* amorphous SiO2 with 4.1×10¹⁴ OH/cm², tricarbonyl(2,3-dimethylbutadiene)ruthenium adsorbed on a full inhibitor layer of bis(dimethylamino)dimethylsilane (bound by SiMe2(NMe2)2 + H* → SiC4H12N* + C2H7N; 2.1 per nm²), less one molecule per cell,, cell footprint 1.45 nm², gas pressure set to 10 Pa: transition-state theory on optB88-vdW//r2SCAN+rVV10 (remark: not checked against measurements; one patch of a glass that a learned potential made; the reference layer relaxed to a lower form; the slab has a lower form; with estimated vibrations) log10 θeq of the intact molecule at 250 °C, neglecting reactions -6.7